{"formula": "Nb2NiZn3", "sg": "P6_3/mmc", "xc": "r2SCAN", "formation energy [eV per atom]": -0.20}